With WC, we obtain for the (110) surface of SiN2 in Pa-3 (4.7 Å film) a conduction band minimum below the vacuum level of 4.90 eV.
With LDA, we obtain for the (110) surface of AuAl8 in I4/mmm (12.0 Å film) (remark: doubtful) a density of states N(E) averaged over approximately E$_F$ ± 0.2 eV of 0.380 states/eV per atom.
With r²SCAN, we obtain for triclinic ZrIn$_4$Te$_4$ in P-1, #2 a lattice parameter a of 4.303 Å, a unit cell dimension b of 7.567 Å, a unit-cell edge length c of 9.766 Å, a theoretical density of 5.991 g/cm3, an average nearest-neighbor distance of 3.016 Å and an average distance from In to its 4 nearest neighbors of 3.263 Å.
With BLYP, we obtain for an O substitutional on F (OF) in rhombohedral ReZnF$_6$ in R-3, #148 (O doping level: 4.17%) a total spin moment m$_s$ of the cell of 9 μB and a largest local magnetic moment (spin contribution) of 2.343 μB.
Calculations on a two-dimensional structure of In$_4$TeSe$_2$S with GAM (remark: doubtful: it includes the strain energy of another functional's geometry) yield an enthalpy of formation of -0.30 eV atom⁻¹.
Calculations on a neutral Sb-on-As antisite (site 5 of 6) in Ga7As6Sb in Cm (42-atom cell, from the pure elements) with r2SCAN-L (remark: doubtful: it includes the strain energy of another functional's geometry) yield a formation enthalpy of 0.58 eV.
Calculations on a neutral Au vacancy defect (VAu) in hexagonal Zn$_4$AuHf in P6/mmm, #191 (supercell size: 36 atoms) with r²SCAN yield a density of states N(E) averaged over approximately E$_F$ ± 0.4 eV of 0.349 states/eV per atom.
Calculations on Sc2TaNbO8 in I-4 with SevenNet-0 (machine-learned potential) yield a V/N of 11.3 A^3/atom.
Calculations on tetragonal FeSrB in P4/nmm, #129 with PBEsol yield a density of states N(E) averaged over approximately E$_F$ ± 0.4 eV of 0.796 states/eV per atom, a spin polarisation near the Fermi level of -29.61 % and a largest local magnetic moment (spin contribution) of 0.734 μB.
With HSE06, we obtain for Zn substituting for In (site 1 of 5) in In5Ga2AlN8 in P3m1 (1 in 20) (remark: doubtful: a missing or small moment may come from starting with too little spin, or none) a computed HOMO-LUMO gap of 0.000 eV.
Calculations on a Ge substitutional on As (GeAs) (site 3 of 5) in monoclinic Mo$_4$P$_3$As$_5$ in Cm, #8 (site fraction 1/15) with r²SCAN yield a density of states N(E) averaged over approximately E$_F$ ± 0.4 eV of 0.311 states/eV per atom.
Calculations on the (100) face of tetragonal FeMnLaSi$_2$ in I-4m2, #119 (d$_{slab}$ = 7.9 Å) with HSE06 yield a computed energy gap of 0.00 eV.